DFT results

PBEsol on HSE06 geometries gives As on Si's site next to interstitial C in 4H-SiC [P63mc] (4H polytype, charge 0, spin 1/2, on the hexagonal site of Si, about Cs symmetry, nucleus: As with 4 C at 1.77 to 1.93 Å, part of the defect, 1.77 Å from the atom with the most spin) a CQ(⁷⁵As) of -101 MHz and a spin-up minus spin-down electron count in the atom's Voronoi cell of 0.021 electrons.

DD-PBE0 on HSE06 geometries predicts that C(i) in zinc blende GaAs [F-43m, cubic] (charge 0, spin 1, about Cs symmetry, nucleus: As with 4 Ga at 2.42 to 2.46 Å, 4.92 Å from the atom with the most spin, mean of 2 alike) has a CQ(⁷⁵As) of 15.3 MHz and a spin-up minus spin-down electron count in the atom's Voronoi cell of 0.035 electrons.

hybrid DFT (HSE06) predicts that the (As(Si) + H(i)) complex in alpha-quartz SiO2 [P3_221, trigonal] (charge -1, spin 1/2, about C1 symmetry, nucleus: As with 3 O at 1.87 to 1.98 Å, part of the defect and with the most spin) (remark: this charge is never the stable one) has a CQ(⁷⁵As) of -272 MHz, an asymmetry of the EFG tensor of 0.21, a spin-up minus spin-down electron count in the atom's Voronoi cell of 0.679 electrons, a spin-up minus spin-down s occupation in the atom's PAW sphere of 0.013 electrons, a p-orbital spin population in the atom's PAW sphere of 0.378 electrons and an integrated d spin density inside the atomic PAW sphere of 0.009 electrons.